First-principles data

| formula | system | functional | remark | solution energy (taking up monoclinic NbON and giving off monoclinic ZrO2) [eV per Nb] | change on doping in the vacuum-level step (face near the dopants minus far face) [eV] |
|---|---|---|---|---|---|
| free-standing (101) slab of tetragonal (P42/nmc) ZrO₂ with 6 cation layers | indexed on a 3.6 × 3.6 × 5.2 Å cell, bare, doped with 1 Nb for Zr and 1 N for O per 45 Å² cell, dopants in the outermost cation layer | PBEsol on r2SCAN+rVV10 geometries | not checked against measurements | 0.341 | -0.10 |